DFT results

annealed fcc Rh(100) surface with 4.3 randomly deposited Cl atoms per nm² (mean of 2 samples, 116 Å² surface cell) was studied in r2SCAN (remark: not checked against measurements), where its fraction of reflected electrons that keep their in-plane wavevector equals 0.39 and its fraction of electrons reflected into another band equals 0.45.
Within r2SCAN, fcc Cu(111) roughened by 0.5 monolayer of its own atoms on random lattice sites (mean of 2 samples, 89 Å² surface cell) (remark: not checked against measurements) is found to have a fraction of reflected electrons that keep their in-plane wavevector of 0.37 and a fraction of electrons reflected into another band of 0.00.
D513 Cu2Al3(11-20) under a thin melt-quenched SiO2 layer (layer of 38 atoms per nm², mean of 2 samples, 142 Å² surface cell) was studied in r2SCAN (remark: not checked against measurements; a learned potential made the layer; a wider cell would probably scatter more), where its fraction of reflected electrons that keep their in-plane wavevector equals 0.49 and its fraction of electrons reflected into another band equals 0.28.
Within r2SCAN, rough Al(111) (fcc, 0.75 ML self-adatoms, random lattice sites) (mean of 2 samples, 111 Å² surface cell) (remark: not checked against measurements) is found to have a fraction of reflected electrons that keep their in-plane wavevector of 0.40 and a fraction of electrons reflected into another band of 0.09.
Within r2SCAN, rough Ir(111) (fcc, 0.75 ML self-adatoms, random lattice sites) (mean of 2 samples, 102 Å² surface cell) (remark: not checked against measurements) is found to have a fraction of reflected electrons that keep their in-plane wavevector of 0.28 and a fraction of electrons reflected into another band of 0.49.
bcc Mo(100) under a thin melt-quenched Ta layer (layer of 30 atoms per nm², mean of 2 samples, 159 Å² surface cell) was studied in r2SCAN (remark: not checked against measurements; a learned potential made the layer; the bare face reconstructs in this cell; so thin a layer can crystallize, which makes the result depend on the cell), where its fraction of reflected electrons that keep their in-plane wavevector equals 0.69 and its fraction of electrons reflected into another band equals 0.39.
Al-terminated θ-CuAl2(100) with one adsorbed C atom per cell (cut with its top layer 1.09 Å above the next (Al) layer, 115 Å² surface cell) was studied in r2SCAN (remark: not checked against measurements; the bare face reconstructs in this cell; includes a change of the whole surface's reconstruction), where its fraction of reflected electrons that keep their in-plane wavevector equals 0.58 and its fraction of electrons reflected into another band equals 0.35.
Within r2SCAN, F adatom on CsCl-type RhAl(110), one per surface cell (100 Å² surface cell) (remark: not checked against measurements; a wider cell would probably scatter more) is found to have a fraction of reflected electrons that keep their in-plane wavevector of 0.91 and a fraction of electrons reflected into another band of 0.08.
bcc Mo(211) under a thin melt-quenched SiO2 layer deposited with about 4 extra O atoms per nm² (layer of 43 atoms per nm², mean of 2 samples, 146 Å² surface cell) was studied in r2SCAN (remark: not checked against measurements; a learned potential made the layer), where its fraction of reflected electrons that keep their in-plane wavevector equals 0.37 and its fraction of electrons reflected into another band equals 0.41.
Si-terminated C54 TiSi2(010) under a thin melt-quenched TiN layer (layer of 44 atoms per nm², mean of 2 samples, cut with its top layer 0.72 Å above the next (Ti) layer, 163 Å² surface cell, with a the shortest axis and c the longest) was studied in r2SCAN (remark: not checked against measurements; a learned potential made the layer; the bare face reconstructs in this cell; so thin a layer can crystallize, which makes the result depend on the cell), where its fraction of reflected electrons that keep their in-plane wavevector equals 0.33 and its fraction of electrons reflected into another band equals 0.52.
bcc Mo(100) capped with a thin melt-quenched TiN layer (layer of 44 atoms per nm², mean of 2 samples, 159 Å² surface cell) was studied in r2SCAN (remark: not checked against measurements; a learned potential made the layer; the bare face reconstructs in this cell; so thin a layer can crystallize, which makes the result depend on the cell; a lower electronic state was found but not used), where its fraction of reflected electrons that keep their in-plane wavevector equals 0.46 and its fraction of electrons reflected into another band equals 0.38.
Within r2SCAN, CsCl-type IrAl(110) with one adsorbed Ir atom per cell (101 Å² surface cell) (remark: not checked against measurements; a wider cell would probably scatter more) is found to have a fraction of reflected electrons that keep their in-plane wavevector of 0.94 and a fraction of electrons reflected into another band of 0.05.
bcc Mo(111) capped with a thin melt-quenched MoO2 layer (layer of 43 atoms per nm², mean of 2 samples, 155 Å² surface cell) was studied in r2SCAN (remark: not checked against measurements; a learned potential made the layer), where its fraction of reflected electrons that keep their in-plane wavevector equals 0.34 and its fraction of electrons reflected into another band equals 0.43.
Within r2SCAN, Si-terminated C54 TiSi2(010) under a thin melt-quenched Al2O3 layer (layer of 49 atoms per nm², mean of 2 samples, cut with its top layer 0.72 Å above the next (Ti) layer, 163 Å² surface cell, with a the shortest axis and c the longest) (remark: not checked against measurements; a learned potential made the layer; the bare face reconstructs in this cell) is found to have a fraction of reflected electrons that keep their in-plane wavevector of 0.32 and a fraction of electrons reflected into another band of 0.52.
Al-terminated θ-CuAl2(110) under a thin melt-quenched Ta layer (layer of 26 atoms per nm², mean of 2 samples, cut with its top layer 1.35 Å above the next (Al) layer, termination variant 1, 163 Å² surface cell) was studied in r2SCAN (remark: not checked against measurements; a learned potential made the layer; so thin a layer can crystallize, which makes the result depend on the cell), where its fraction of reflected electrons that keep their in-plane wavevector equals 0.26 and its fraction of electrons reflected into another band equals 0.52.
Al-terminated CsCl-type NiAl(100) roughened by a two-layer-high mound of about one monolayer of its own atoms (131 Å² surface cell) was studied in r2SCAN (remark: not checked against measurements), where its fraction of reflected electrons that keep their in-plane wavevector equals 0.19 and its fraction of electrons reflected into another band equals 0.19.
D513 Ni2Al3(11-20) roughened by a half-monolayer strip of its own atoms between two straight steps (steps about 13.9 Å apart, 135 Å² surface cell) was studied in r2SCAN (remark: not checked against measurements), where its fraction of reflected electrons that keep their in-plane wavevector equals 0.46 and its fraction of electrons reflected into another band equals 0.37.
Si-terminated fluorite NiSi2(111) with one adsorbed Al atom per cell (cut with its top layer 0.78 Å above the next (Ni) layer, 151 Å² surface cell) was studied in r2SCAN (remark: not checked against measurements), where its fraction of reflected electrons that keep their in-plane wavevector equals 0.89 and its fraction of electrons reflected into another band equals 0.28.
Within r2SCAN, fcc Rh(111) capped with a thin melt-quenched TaN layer (layer of 44 atoms per nm², mean of 2 samples, 100 Å² surface cell) (remark: not checked against measurements; a learned potential made the layer) is found to have a fraction of reflected electrons that keep their in-plane wavevector of 0.38 and a fraction of electrons reflected into another band of 0.47.
fcc Cu(111) capped with a thin melt-quenched Si3N4 layer (layer of 47 atoms per nm², mean of 2 samples, 89 Å² surface cell) was studied in r2SCAN (remark: not checked against measurements; a learned potential made the layer), where its fraction of reflected electrons that keep their in-plane wavevector equals 0.20 and its fraction of electrons reflected into another band equals 0.00.
RuAl(110) surface, CsCl prototype, beneath a thin SiOCH film quenched from the melt (layer of 57 atoms per nm², mean of 2 samples, 101 Å² surface cell) was studied in r2SCAN (remark: not checked against measurements; a learned potential made the layer), where its fraction of reflected electrons that keep their in-plane wavevector equals 0.56 and its fraction of electrons reflected into another band equals 0.37.
S adatom on bcc W(110), one per surface cell (114 Å² surface cell) was studied in r2SCAN (remark: not checked against measurements), where its fraction of reflected electrons that keep their in-plane wavevector equals 0.85 and its fraction of electrons reflected into another band equals 0.12.
Within r2SCAN, P-3m1 Pt2Al3(01-12) with 15.9 O atoms per nm², deposited at random and annealed (mean of 2 samples, 151 Å² surface cell) (remark: not checked against measurements) is found to have a fraction of reflected electrons that keep their in-plane wavevector of 0.45 and a fraction of electrons reflected into another band of 0.58.
bcc W(100) capped with a thin melt-quenched SiOCH layer (layer of 53 atoms per nm², mean of 2 samples, 161 Å² surface cell) was studied in r2SCAN (remark: not checked against measurements; a learned potential made the layer; the bare face reconstructs in this cell; a lower electronic state was found but not used), where its fraction of reflected electrons that keep their in-plane wavevector equals 0.44 and its fraction of electrons reflected into another band equals 0.42.